Task: estimate the hybrid DFT (HSE06) result for Ba2Sc2Au2Te3Se3 [Pm].
Answer: mixing enthalpy with respect to P21/m BaScAuTe<sub>3</sub> and P21/m BaScAuSe<sub>3</sub> 53.87 meV atom⁻¹

Task: estimate the N12-SX result for Au<sub>2</sub>Sc<sub>2</sub>Ba<sub>2</sub>TeSe<sub>5</sub> [Pm] (remark: doubtful: it includes the strain energy of another functional's geometry).
Answer: mixing enthalpy with respect to P21/m BaScAuTe<sub>3</sub> and P21/m BaScAuSe<sub>3</sub> 35.97 meV atom⁻¹